Computed values

## InSeS (space group P2₁/c)
HSE06 results
calculated largest Eg near the Fermi energy: 2.139 eV
calculated E_LUMO − E_HOMO: 2.139 eV

## Zr₅C₂N₃(110) (space group I4/mmm), 9.2 Å thick film
SOGGA results
calculated band gap: 0.0 eV

## FrLiHgSe2 (space group I-4m2)
TASK results
mh* (harmonic average over directions): 0.566 mₑ

## InAl2BAs4 (space group R3m), (11-20) surface, 7.9 Å film
LDA results
EA: 4.2 eV

## SrCuGe (space group P63/mmc)
r2SCAN+SOC results
density of states N(E) averaged over approximately EF ± 0.4 eV: 0.638 states/eV per atom

## ZrTa₅Mo₆ (space group C2/m), neutral Zr-on-Ta antisite (site 1 of 3), 24 atoms per supercell
r²SCAN results
density of states N(E) averaged over approximately EF ± 0.4 eV: 0.973 states/eV per atom

## Si₅Ge₃Sn₂ (space group Cm), neutral Si-on-Sn antisite (next to 2 Ge and 2 Si), 30-site supercell, all Δμ = 0 relative to the elemental phases
LDA results
remark: doubtful: it includes the strain energy of another functional's geometry
E_form: 0.0 eV

## BiCuO₂ (space group C2/m)
SevenNet-0+D3(BJ) (machine-learned potential) results
volume: 17 Å3/atom

## HfGe (space group Fm3̄m), Si substituting for Ge, site fraction 1/16
PBEsol results
density of states N(E) averaged over approximately EF ± 0.4 eV: 0.266 states/eV per atom

## Hf₅ZrRu₆ (space group Cmmm)
PET-OMat-S (machine-learned potential) results
Voigt–Reuss–Hill shear modulus: 94.84 GPa
VRH Young's modulus: 244.3 GPa
VRH Poisson's ratio: 0.288
polycrystalline longitudinal sound velocity: 4.978 km s⁻¹
shear sound speed (polycrystalline): 2.717 km s⁻¹
Debye temperature ΘD from the average sound velocity: 350.0 K

## Cd₃HgS₄ (space group P4̄m2), Sb substituting for S (next to 4 Cd), site fraction 1/16
r2SCAN+D3(BJ) results
remark: doubtful
total magnetic moment per cell: 0.333 Bohr magnetons
max. atomic spin moment ms: 0.107 Bohr magnetons

## In5Al2PAs6 (space group Imm2), Hf substituting for In (site 2 of 5), 1 in 10
r2SCAN+D3(BJ)-ATM results
remark: doubtful
total magnetic moment per cell: 0.179 Bohr magnetons
max. atomic spin moment ms: 0.073 Bohr magnetons